compound; space group; system; theory; remark; calculated band gap [eV]; experiment
RuLaBa2O6; #148; +1.5% biaxial strain parallel to (0001); evGW0@r2SCAN; not the ground state; 2.11; -
Ta8Si3C; P-3m1; -; HSE06 hybrid DFT; -; 0.00; -
alpha-GeTe; R3m; +5.4% shear strain between [11-20] and [1-100]; HSEsol; -; 0.25; unstrained GeTe (R3m): optical gap 0.5 eV
Ga3RuCaLi; #160; -; HISS+SOC; -; 0.00; -